The Sb$_{\mathrm{Ge}}$-B$_{\mathrm{Ge}}$ associate in germanium-I (at the measured lattice, charge 0, atom: Sb with 1 B at 2.33 Å and 3 Ge at 2.65 Å, part of the defect) was studied in r²SCAN ΔSCF (remark: such values missed their lab check, which had only other elements; one k-point can split like atoms by about 0.3 eV), where its Sb 3d binding energy minus that of antimony substituting for germanium in charge state +1 equals -0.24 eV, its Sb 3d initial-state CLS vs. Sb_Ge (q = +1) equals -0.26 eV and its final-state contribution to the Sb 3d core-level shift relative to Sb on the Ge site in charge state +1 equals 0.02 eV.